Calculated properties

amorphous SiO₂ surface bearing 4.1 OH groups per nm², reaction [C2H3O2]* + Mo(CO)6 → [C2H3O2]Mo(CO)5* + CO at a full inhibitor layer of acetic acid (bound by AcOH + OH* → C2H3O2* + H2O; 3.4 per nm²), less one molecule per cell,, 10 Pa gas pressure, 1.45 nm² cell
functional: transition-state theory on rev-vdW-DF2//r²SCAN+rVV10
remark: not checked against measurements; one patch of a glass that a learned potential made; the slab has a lower form; with estimated vibrations
log10 of the net rate per site in s⁻¹, ignoring competing reactions (150 °C): -10.8
log10 of the net rate per site in s⁻¹, ignoring competing reactions (250 °C): -8.6
log10 of the net rate per site in s⁻¹, ignoring competing reactions (350 °C): -7.1

amorphous Si₃N₄ with 4.3×10¹⁴ cm⁻² NH₂ and 4.3×10¹⁴ cm⁻² NH, reaction [C8H17O3P]H* + MoCl5 → [C8H17O3P]MoCl4* + HCl at a full inhibitor layer of octylphosphonic acid (bound by OctPO3H2 + NH2* → PC8H18O3* + NH3; 4.3 per nm²), less one molecule per cell,, 10 Pa gas pressure, 1.16 nm² cell
functional: transition-state theory on optB88-vdW//r²SCAN+rVV10
remark: not checked against measurements; a chelated product may be lower; an unconfirmed saddle; its edge-sharing tetrahedra may be unusually reactive; one patch of a glass that a learned potential made; the reference layer relaxed to a lower form; the separated products may be too high; the slab has a lower form; with estimated vibrations
log10 of the net rate per site in s⁻¹, ignoring competing reactions (250 °C): -4.4
log10 of the net rate per site in s⁻¹, ignoring competing reactions (400 °C): -3.6
log10 of the net rate per site in s⁻¹, ignoring competing reactions (550 °C): -3.1